First-principles data

hexagonal Hf<sub>2</sub>S (space group P6<sub>3</sub>/mmc, No. 194), Co substitutional on Hf (Co<sub>Hf</sub>), 1 in 16 by r²SCAN → substitutional energy 1.7 eV
PtAuGa2 (space group Pmc21), (110) surface, 9.3 Å film by mBEEF (remark: doubtful: it includes the strain energy of another functional's geometry) → surface energy σ 0.9 J m-2
orthorhombic Co<sub>5</sub>GaB<sub>2</sub> (space group Immm, No. 71) by r²SCAN (remark: doubtful: it relaxed to a cell whose proportions differ from the given one's by over 8%) → magnetization M 0.8 μ_B/atom
NbRu2Al (space group P4/mmm) by GGA-PBEsol → density of states N(E) averaged over approximately E<sub>F</sub> ± 0.2 eV 0.315 states/eV per atom, ⟨v<sub>F</sub>⟩ 4.525 10⁵ m/s